KBiS2 (potassium bismuth sulfide) (Cmmm), P2/m-ordered, unlike-pair fraction 67% by MACE-MPA-0+D3(BJ) (machine-learned potential) → energy relative to the R-3m order 228.1 meV/atom
TaHf2N3 (P-6m2) by PET-OMat-S (machine-learned potential) → volume 11.6 Å³ per atom
PdNi3Si4 (Pm) by r2SCAN (remark: doubtful: it includes the strain energy of another functional's geometry) → formation energy -0.46 eV per atom
ZrNb2N3 (C2/m) by r2SCAN → density of states within about 0.4 eV of the Fermi level 0.397 states/eV per atom
TiMo2Si6 (C222) by PBEsol → density 5.623 g/cm³, mean distance to the nearest neighbour 2.513 Å, lattice constant a 4.658 Å, lattice constant b 8.025 Å, lattice constant c 6.450 Å, mean distance from the Mo site to its 10 nearest neighbours 2.629 Å
ordered In0.5Al0.5Sb (R3m) by PBEsol → energy relative to the F-43m order 0.009 meV/atom
ordered Cd0.5Zn0.5Te (R3m) by HSE06@PBE → calculated smallest direct gap 1.361 eV
PbGe7 (Pmm2), shear strain of +1.5% between the [100] and [010] directions by GFN1-xTB (tight binding) → density of states within about 0.2 eV of the Fermi level 0.051 states/eV per atom, energy relative to the unstrained cell 0.400 meV/atom, shear stress 0.324 GPa